Simulation summary

[r2SCAN meta-GGA] Sc37Si30S7 (space group #35): bulk modulus = 86 GPa
[r2SCAN meta-GGA] tungsten sulfoselenide (space group #8): magnetization M = 0.00 Bohr magnetons per atom
[HSE06 hybrid DFT] Be4ZnTe5 (space group #160): theoretical band gap = 2.53 eV
[r2SCAN meta-GGA] PtMg7Ca24O32 (space group #69): V/N = 12.8 Å3/atom
[HSE06 hybrid DFT] BeAlCrO4 (space group P4122): theoretical band gap = 5.68 eV
[HSE06 hybrid DFT] Al2MgGeO6 (space group #74): magnetization M = 0.00 Bohr magnetons per atom
[r2SCAN meta-GGA] trirutile zinc tantalate(110): ionisation energy = 7.88 eV
[r2SCAN meta-GGA] HfYB4 (space group #191): E_f = -0.86 eV atom⁻¹
[HSE06+D3] In7Bi3TlSbS18 (space group #6), neutral vacancy on the S sublattice, S-rich: defect formation enthalpy ΔHf = 0.75 eV
[r2SCAN meta-GGA] lithium imide (space group #62): density ρ = 1.45 g/cm3, energy relative to competing phases = -22 meV atom⁻¹, E_coh = 3.15 eV atom⁻¹; vs lab value: Li2NH (phase not stated): density = 1.48 g/cm³
[HSE06 hybrid DFT] HfScO3F (space group #14): theoretical band gap = 5.54 eV
[RPBE] Au3AgPd4Ni2(001) (space group #12), slab: large: RPBE adsorption energy of O = 2.76 eV, RPBE Ead(OOH) = 4.39 eV, RPBE adsorption energy of O relative to that of OOH = -1.63 eV